Simulation summary

1. Ba7In3O2 (Cmmm): r2SCAN+rVV10 volume 32.8 Å³ per atom
2. Be1 Hg2 Te3 (Cmc2_1, #36): r2SCAN, static, by perturbation theory largest static d for like polarisations 172.80 pm/V, powder-averaged static d 91.91 pm/V
3. BiScO4 (I41md): r²SCAN electronic permittivity 5.56, lowest optical vibration at Γ 81 cm⁻¹, highest vibration at Γ, with the longitudinal shift 685 cm⁻¹, mean frequency of the polar vibrations 263 cm⁻¹
4. Ba1 Ga1 Pd2 (Pmmn, #59): r²SCAN density 7.37 g/cm³, energy above competing phases -5 meV/atom, cohesive energy 4.00 eV/atom, states at Fermi level 0.33 per eV per atom
5. In2SbAs (I-42d): HSE06+D3 formation energy -0.20 eV per atom
6. Be3 Te4 Zn1 (I-42m, #121), temperature: 600, bands: hse06, carriers: electrons, doping: 19: strained cells' levels (r2SCAN, without spin-orbit coupling) electrons' deformation potential 2.2 eV
7. Ge2 Pt7 Y1 (I4/mmm, #139): r²SCAN volume 16.8 Å³ per atom
8. CsLaO2 (P63/mmc): r2SCANh calculated band gap 4.11 eV
9. GaSiO3 (P43212): r²SCAN volume 13.7 Å³ per atom
10. YCu2Si2 (I4/mmm): r2SCAN, for the best-conducting or the mean polarisation (remark: above a zero of ε1 at 1.14 eV that is too damped to count) energy of the lowest plasmon for the best-conducting or the mean polarisation 16.56 eV
11. Ca1 Cu2 Sn2 (C2/m, #12): r2SCAN+rVV10 spin polarisation of the current, negative for the minority spin 0.00 %, root-mean-square Fermi velocity 8.02 10⁵ m/s, lowest plasma frequency of any direction 4.16 eV, resistivity times mean free path 15.1 10⁻¹⁶ Ω m², resistivity times mean free path, along the best axis 12.8 10⁻¹⁶ Ω m², resistivity times mean free path, along the worst axis 20.7 10⁻¹⁶ Ω m²
12. Cu2 Se3 Si1 Te1 Zn1 (P1, #1): r2SCAN+rVV10 formation energy -0.40 eV per atom